Simulation summary

According to DD-RSH-CAM, SrCaS2 in R-3m (biaxially strained by +1% in the (10-10) plane) has a calculated smallest direct gap of 4.765 eV.

At the HSE06 level, CsYIn2I4Br2 in P1 (uniaxially strained by +2% along [001], zero transverse strain) shows a calculated smallest direct gap of 3.167 eV.

According to PBEsol, MgCd2Zn in Fm-3m (remark: without LO-TO splitting) has a highest zone-center phonon of 201 cm-1.

At the r²SCAN level, Ag2Pd2SnSb in P4mm shows a formation energy of -0.19 eV/atom.

According to HSE06, barium metavanadate (BaV2O6) in C2/m has a calculated band gap of 4.47 eV.

At the HSE06 level, Ga7P3As3Sb in R3m shows a calculated band gap of 0.62 eV.

According to HSE06, AgAlO2 in P63/mmc has a calculated smallest direct gap of 4.141 eV.

At the r²SCAN level, scheelite-type SrMoO4 in I41/a shows a lattice constant a of 5.411 Å, a lattice constant c of 11.98 Å, a density of 4.686 g/cm³, a mean distance to the nearest neighbour of 1.909 Å, a shortest distance from Sr to its first shell of neighbours of 2.582 Å and a longest distance from Sr to its first shell of neighbours of 2.614 Å. Experimentally, it has a = 5.38, c = 11.98 Å (H0_4 type) and a density of 4.662 g/cm³ (scheelite).

At the rMS-RPBEl level, LaInO in P4/nmm (remark: doubtful) shows a density of states within about 0.2 eV of the Fermi level of 0.446 states/eV per atom.

According to BEEF-vdW, YRhPdIn in F-43m has a volume of 19.4 Å³/atom.

According to HSEsol, alpha-SnO in P4/nmm has a calculated smallest direct gap of 2.556 eV. In experiments on it, the smallest direct gap is 2.5 eV.

At the LDA level, Ru3Ir in Pmm2 shows a formation energy of -0.05 eV/atom.

At the HSE06 level, Ti3Ni2Zn3 in P-62m shows a formation energy of -0.26 eV/atom.

According to rMGGAC, CdIn2PbO6 in R-3 has a calculated smallest direct gap of 0.990 eV.

At the r²SCAN level, RuCuIr2 in Fm-3m shows a formation energy of 0.32 eV/atom.

At the PBEsol level, CaScAu2Pb2 in P-3m1 (remark: doubtful: it relaxed to a cell whose proportions differ from the given one's by over 8%) shows a volume of 23.3 Å³/atom.

At the DD-r2SCANH level, NaAl2S3I in Cm shows a calculated band gap of 4.54 eV.

At the HSE06 level, ScRuCo2C in P4/mmm (biaxially strained by -1% in the (001) plane) shows a magnetic moment of 0.48 μB/atom.

At the r²SCAN level, KO in P42/mnm (remark: doubtful: it relaxed to a cell whose proportions differ from the given one's by over 8%) shows an onset of strong absorption (10 per μm) of 5.808 eV, a reflectance at 589 nm of 5.824 %, a refractive index at 589 nm of 1.636, an extinction coefficient at 589 nm of 0.000, a refractive index at 193 nm of 1.750 and an extinction coefficient at 193 nm of 0.295.

According to PET-OMat-S (machine-learned potential), NbTiCN in P-6m2 has a volume of 11.0 Å³/atom.

According to LDA, Sc4Ag4Al3In in Imm2 has a density of states within about 0.4 eV of the Fermi level of 0.699 states/eV per atom.

At the MACE-MPA-0 (machine-learned potential) level, Ca3Pd2Au in P4/mmm shows a lowest optical phonon at the zone centre (negative if imaginary) of 49.55 cm⁻¹.

According to r²SCAN, CoNi2Ge3 in P4/mmm has a volume of 12.5 Å³/atom.

At the SCAN+rVV10 level, MoPd2 in Immm shows a calculated band gap of 0.00 eV.